First-principles data

With r2SCAN meta-GGA, we obtain for Ti2AlC (P6_3/mmc) (MAX phase, [0001] uniaxial tension, transverse stresses relaxed) a distance between the Ti-Al neighbours that the load stretches most (at 27.5% tensile strain) of 3.580 Å.